Calculations on monoclinic AsBi7S12 (Pm) with rVV10 (remark: doubtful: the cell and its end members may not have kept one structure) yield an energy of mixing from As2S3 and Bi2S3 in the Pnma structure of 9.700 meV/atom.